Simulation summary

Crystal, Symmetry, System, Theory, Result
Br1 Co2 Na5 S4, No. 107, T/K = 300, DFT-r2SCAN, "phononic part of the thermal conductivity 1.5 W m⁻¹ K⁻¹; lattice thermal conductivity κ_pure of isotopically pure material 1.5 W m⁻¹ K⁻¹; lattice thermal conductivity κL for 100 nm grains 1.2 W m⁻¹ K⁻¹; lattice thermal diffusivity (D_lat) 0.83 mm²/s; isochoric heat capacity Cv 1.81 MJ/(m³ K); anharmonic linewidth/frequency (heat-capacity-weighted, %) 4.0"
barium cuprate (BaCuO₂), No. 63, T/K = 600, DFT-r2SCAN, "phononic part of the thermal conductivity 2.8 W m⁻¹ K⁻¹; lattice thermal conductivity κ_pure of isotopically pure material 2.8 W m⁻¹ K⁻¹; lattice thermal conductivity κL for 100 nm grains 2.1 W m⁻¹ K⁻¹; lattice thermal diffusivity (D_lat) 1.2 mm²/s; isochoric heat capacity Cv 2.41 MJ/(m³ K); anharmonic linewidth/frequency (heat-capacity-weighted, %) 5.9"
Hf1 Mn1 Se4, No. 10, T/K = 300, r²SCAN+rVV10, lattice contribution to the thermal conductivity parallel to a 5.2 W m⁻¹ K⁻¹; κL along b 9.0 W m⁻¹ K⁻¹; c-axis phonon thermal conductivity kph 1.2 W m⁻¹ K⁻¹
Ga1 O4 Sc1 Zn1, No. 74, T/K = 600, DFT-r2SCAN, lattice contribution to the thermal conductivity parallel to a 6.3 W m⁻¹ K⁻¹; κL along b 6.4 W m⁻¹ K⁻¹; c-axis phonon thermal conductivity kph 6.1 W m⁻¹ K⁻¹
Ni3 O6 Pd1, No. 146, T/K = 600, r²SCAN+U, lattice contribution to the thermal conductivity parallel to a 9.2 W m⁻¹ K⁻¹; κL along b 9.2 W m⁻¹ K⁻¹; c-axis phonon thermal conductivity kph 8.1 W m⁻¹ K⁻¹
As2 O9 Zr2, No. 64, T/K = 600, DFT-r2SCAN, "phononic part of the thermal conductivity 2.0 W m⁻¹ K⁻¹; lattice thermal conductivity κ_pure of isotopically pure material 2.0 W m⁻¹ K⁻¹; lattice thermal conductivity κL for 100 nm grains 1.9 W m⁻¹ K⁻¹; lattice thermal diffusivity (D_lat) 0.76 mm²/s; isochoric heat capacity Cv 2.59 MJ/(m³ K); anharmonic linewidth/frequency (heat-capacity-weighted, %) 6.7"
gadolinium borate (GdBO₃), No. 15, T/K = 300, DFT-r2SCAN, "phononic part of the thermal conductivity 7.2 W m⁻¹ K⁻¹; lattice thermal conductivity κ_pure of isotopically pure material 7.2 W m⁻¹ K⁻¹; lattice thermal conductivity κL for 100 nm grains 3.8 W m⁻¹ K⁻¹; lattice thermal diffusivity (D_lat) 3.1 mm²/s; isochoric heat capacity Cv 2.34 MJ/(m³ K); anharmonic linewidth/frequency (heat-capacity-weighted, %) 1.7"
K1 Mn1 Sb1, No. 129, T/K = 300, r²SCAN+rVV10, "phononic part of the thermal conductivity 3.6 W m⁻¹ K⁻¹; lattice thermal conductivity κ_pure of isotopically pure material 3.6 W m⁻¹ K⁻¹; lattice thermal conductivity κL for 100 nm grains 2.4 W m⁻¹ K⁻¹; lattice thermal diffusivity (D_lat) 2.6 mm²/s; isochoric heat capacity Cv 1.39 MJ/(m³ K); anharmonic linewidth/frequency (heat-capacity-weighted, %) 1.1"
monoclinic AlNbO4, C2/m, at 600 K, DFT-r2SCAN, "phononic part of the thermal conductivity 5.7 W m⁻¹ K⁻¹; lattice thermal conductivity κ_pure of isotopically pure material 5.7 W m⁻¹ K⁻¹; lattice thermal conductivity κL for 100 nm grains 4.2 W m⁻¹ K⁻¹; lattice thermal diffusivity (D_lat) 1.8 mm²/s; isochoric heat capacity Cv 3.16 MJ/(m³ K); anharmonic linewidth/frequency (heat-capacity-weighted, %) 3.8"
N2 O3 Ti3, No. 36, T/K = 300, DFT-r2SCAN, "phononic part of the thermal conductivity 8.3 W m⁻¹ K⁻¹; lattice thermal conductivity κ_pure of isotopically pure material 8.4 W m⁻¹ K⁻¹; lattice thermal conductivity κL for 100 nm grains 5.2 W m⁻¹ K⁻¹; lattice thermal diffusivity (D_lat) 3.2 mm²/s; isochoric heat capacity Cv 2.61 MJ/(m³ K); anharmonic linewidth/frequency (heat-capacity-weighted, %) 2.7"
ordered In₀.₅Al₀.₅P, No. 122, T/K = 300, DFT-r2SCAN, lattice contribution to the thermal conductivity parallel to a 29 W m⁻¹ K⁻¹; κL along b 29 W m⁻¹ K⁻¹; c-axis phonon thermal conductivity kph 28 W m⁻¹ K⁻¹
N2 S1 Th2, No. 164, T/K = 600, DFT-r2SCAN, lattice contribution to the thermal conductivity parallel to a 9.4 W m⁻¹ K⁻¹; κL along b 9.4 W m⁻¹ K⁻¹; c-axis phonon thermal conductivity kph 4.8 W m⁻¹ K⁻¹
Cu2Ga2Te3Se, C2, at 600 K, r²SCAN+rVV10, lattice contribution to the thermal conductivity parallel to a 4.5 W m⁻¹ K⁻¹; κL along b 4.2 W m⁻¹ K⁻¹; c-axis phonon thermal conductivity kph 4.3 W m⁻¹ K⁻¹
nickel(III) phosphate (NiPO₄), No. 62, T/K = 600, r²SCAN+U, "phononic part of the thermal conductivity 3.6 W m⁻¹ K⁻¹; lattice thermal conductivity κ_pure of isotopically pure material 3.6 W m⁻¹ K⁻¹; lattice thermal conductivity κL for 100 nm grains 2.9 W m⁻¹ K⁻¹; lattice thermal diffusivity (D_lat) 1.0 mm²/s; isochoric heat capacity Cv 3.46 MJ/(m³ K); anharmonic linewidth/frequency (heat-capacity-weighted, %) 4.1"
Sc2 Te4 V1, No. 8, T/K = 600, r²SCAN+rVV10, lattice contribution to the thermal conductivity parallel to a 1.8 W m⁻¹ K⁻¹; κL along b 2.7 W m⁻¹ K⁻¹; c-axis phonon thermal conductivity kph 1.7 W m⁻¹ K⁻¹
Ni1 O9 Se3 Sr2, No. 2, T/K = 300, r²SCAN+U, "phononic part of the thermal conductivity 1.2 W m⁻¹ K⁻¹; lattice thermal conductivity κ_pure of isotopically pure material 1.2 W m⁻¹ K⁻¹; lattice thermal conductivity κL for 100 nm grains 1.1 W m⁻¹ K⁻¹; lattice thermal diffusivity (D_lat) 0.56 mm²/s; isochoric heat capacity Cv 2.16 MJ/(m³ K); anharmonic linewidth/frequency (heat-capacity-weighted, %) 4.0"
Ba1 Mg1 Sr1 Te3, No. 62, T/K = 300, r²SCAN+rVV10, lattice contribution to the thermal conductivity parallel to a 0.83 W m⁻¹ K⁻¹; κL along b 1.5 W m⁻¹ K⁻¹; c-axis phonon thermal conductivity kph 0.74 W m⁻¹ K⁻¹
Fe3 Sb2 Ti2, No. 160, T/K = 600, DFT-r2SCAN, lattice contribution to the thermal conductivity parallel to a 5.2 W m⁻¹ K⁻¹; κL along b 5.2 W m⁻¹ K⁻¹; c-axis phonon thermal conductivity kph 4.7 W m⁻¹ K⁻¹
Hf2 Mo1 O6, No. 2, T/K = 600, r²SCAN+U, "phononic part of the thermal conductivity 8.9 W m⁻¹ K⁻¹; lattice thermal conductivity κ_pure of isotopically pure material 9.0 W m⁻¹ K⁻¹; lattice thermal conductivity κL for 100 nm grains 6.2 W m⁻¹ K⁻¹; lattice thermal diffusivity (D_lat) 2.6 mm²/s; isochoric heat capacity Cv 3.42 MJ/(m³ K); anharmonic linewidth/frequency (heat-capacity-weighted, %) 2.9"
O4 Te1 Zn1, No. 13, T/K = 600, DFT-r2SCAN, "phononic part of the thermal conductivity 3.2 W m⁻¹ K⁻¹; lattice thermal conductivity κ_pure of isotopically pure material 3.2 W m⁻¹ K⁻¹; lattice thermal conductivity κL for 100 nm grains 2.6 W m⁻¹ K⁻¹; lattice thermal diffusivity (D_lat) 0.93 mm²/s; isochoric heat capacity Cv 3.41 MJ/(m³ K); anharmonic linewidth/frequency (heat-capacity-weighted, %) 3.9"
O5 Sr1 V2, No. 59, T/K = 300, r²SCAN+U, "phononic part of the thermal conductivity 7.2 W m⁻¹ K⁻¹; lattice thermal conductivity κ_pure of isotopically pure material 7.3 W m⁻¹ K⁻¹; lattice thermal conductivity κL for 100 nm grains 5.0 W m⁻¹ K⁻¹; lattice thermal diffusivity (D_lat) 3.1 mm²/s; isochoric heat capacity Cv 2.32 MJ/(m³ K); anharmonic linewidth/frequency (heat-capacity-weighted, %) 1.5"
SrMg2Ga2N4, Cm, at 600 K, DFT-r2SCAN, "phononic part of the thermal conductivity 4.3 W m⁻¹ K⁻¹; lattice thermal conductivity κ_pure of isotopically pure material 4.3 W m⁻¹ K⁻¹; lattice thermal conductivity κL for 100 nm grains 3.3 W m⁻¹ K⁻¹; lattice thermal diffusivity (D_lat) 1.4 mm²/s; isochoric heat capacity Cv 2.99 MJ/(m³ K); anharmonic linewidth/frequency (heat-capacity-weighted, %) 2.8"
KLi6BiO6, R-3m, at 600 K, DFT-r2SCAN, "phononic part of the thermal conductivity 3.5 W m⁻¹ K⁻¹; lattice thermal conductivity κ_pure of isotopically pure material 3.6 W m⁻¹ K⁻¹; lattice thermal conductivity κL for 100 nm grains 3.0 W m⁻¹ K⁻¹; lattice thermal diffusivity (D_lat) 0.98 mm²/s; isochoric heat capacity Cv 3.60 MJ/(m³ K); anharmonic linewidth/frequency (heat-capacity-weighted, %) 4.6"
SrCa4Se5, C2/m, at 300 K, r²SCAN+rVV10, "phononic part of the thermal conductivity 8.7 W m⁻¹ K⁻¹; lattice thermal conductivity κ_pure of isotopically pure material 9.2 W m⁻¹ K⁻¹; lattice thermal conductivity κL for 100 nm grains 5.5 W m⁻¹ K⁻¹; lattice thermal diffusivity (D_lat) 5.9 mm²/s; isochoric heat capacity Cv 1.48 MJ/(m³ K); anharmonic linewidth/frequency (heat-capacity-weighted, %) 0.82"